compound & case & method & remark & closest approach of the molecule's Sn to any surface O atom [Å] & closest approach of the molecule's Cl to any surface H atom [Å] & maximum relative elongation of the molecule's Sn–Cl bonds on adsorption [%] & net Bader charge of the adsorbed molecule [e] \\
\hline
dried amorphous SiO₂ with 1.4 × 10¹⁴ free OH/cm² and strained, exposed surface Si & SnCl4 adsorbed, 1.45 nm² cell & r2SCAN+rVV10 & one patch of a glass that a learned potential made; the slab has a lower form & 2.38 & 2.36 & 3 & -0.01 \\